Simulation summary

Compound  Case  Method  Remark  WF of the uncoated surface [eV]
clean Cu(111) single-crystal surface  ordered monolayer of the thiol C10H5F17S (R-SH → RS* + ½ H2, R = 1H,1H,2H,2H-perfluorodecyl), 2.6 molecules per nm², 1 per cell  r2SCAN+rVV10 on rev-vdW-DF2 geometries  not checked against measurements  4.97
clean W(110) single-crystal surface  ordered monolayer of the phosphonic acid C2H7O3P (R-PO(OH)2 → RPO3H* + ½ H2, R = ethyl), 4.72 molecules per nm², 1 per cell  optB88-vdW on rev-vdW-DF2 geometries  not checked against measurements; noisy by about 0.05 eV  5.07
clean Mo(110) single-crystal surface  ordered monolayer of the amine C8H19N (R-NH2 → RNH2*, R = octyl), 4.09 molecules per nm², 2 per cell  optB88-vdW on rev-vdW-DF2 geometries  not checked against measurements; noisy by about 0.05 eV  4.85
clean Co(0001) single-crystal surface  ordered monolayer of the sulfonic acid C8H18O3S (R-SO3H → RSO3* + ½ H2, R = octyl), 3.17 molecules per nm², 1 per cell  optB88-vdW on rev-vdW-DF2 geometries  not checked against measurements; noisy by about 0.05 eV  5.23